Computed values

At the r²SCAN+rVV10 level, C₅H₆N₂OS in P2₁/c shows a K0 of 17 GPa. According to r²SCAN+U, Ba3Bi2MnO9 in P-3m1 has a K0 of 129 GPa. According to DFT-r2SCAN, Zr₄IrCu₃ in R3̄m has a K0 of 140 GPa. At the r²SCAN+rVV10 level, Li₂In₂SiSe₆ in Cc shows a K0 of 28 GPa. According to DFT-r2SCAN, Sc5TeSe4 in Immm has a K0 of 82 GPa. According to DFT-r2SCAN, Ti₆MnBi₂ in P6̄2m has a K0 of 98 GPa. At the DFT-r2SCAN level, NbVSb4 in Cm shows a K0 of 86 GPa. According to DFT-r2SCAN, CaYSn₂ in Amm2 has a K0 of 56 GPa. At the DFT-r2SCAN level, Sc₂ZrGa₉ in P4/mmm shows a K0 of 90 GPa. According to DFT-r2SCAN, ZrNb3Fe8 in R3m has a K0 of 160 GPa. According to DFT-r2SCAN, Nb5RhIr4 in P4/mmm has a K0 of 267 GPa. According to DFT-r2SCAN, YCoPdSi₂ in I4̄m2 has a K0 of 137 GPa.